Simulation summary

Formula	Case	Functional	Result
second transition state in the aqueous oxidation of the Ge-Ge bond of Ge(OGeH3)2(GeH3)-GeH3 (a cluster model of germanium under its native oxide) by H2O2	3 further explicit waters, etchant at 1 mol/L, multistep oxidation; at this point: Ge-O forms, Ge-Ge breaks and O-O breaks	B3LYP-D4/C-PCM	length of the Ge–Ge bond to the leaving group 2.541 Å; imaginary frequency magnitude 439 cm⁻¹
first transition state in the aqueous oxidation of the Ge-Ge bond of Ge(OGeH3)3-GeH3 (a cluster model of germanium under its native oxide) by H2O2	3 further explicit waters, etchant at 1 mol/L, multistep oxidation; at this point: Ge-O forms and 2 H transfers	B3LYP-D4/C-PCM	length of the Ge–Ge bond to the leaving group 2.441 Å; imaginary frequency magnitude 708 cm⁻¹; forming Ge–O bond distance 2.108 Å; angle between the incoming and leaving groups at the reaction center 90 deg
transition state in the aqueous oxidation of the Ge-Ge bond of Ge(GeH3)3-GeH3 (a cluster model of germanium) by ClO⁻	3 further explicit waters, etchant at 1 mol/L, one-step oxidation; at this point: 2 Ge-O bonds form, Ge-Ge breaks and O-Cl breaks	B3LYP-D4/C-PCM	length of the Ge–Ge bond to the leaving group 2.578 Å; imaginary frequency magnitude 410 cm⁻¹; forming Ge–O bond distance 2.600 Å; angle between the incoming and leaving groups at the reaction center 47 deg
first intermediate in the aqueous cleavage of the Ge-Ge bond of Ge(GeH3)(OH)2-GeH3 (a cluster model of germanium) by OH⁻	6 further explicit waters, etchant at 1 mol/L, associative path; at this point: adduct	B3LYP-D4/C-PCM	length of the Ge–Ge bond to the leaving group 2.448 Å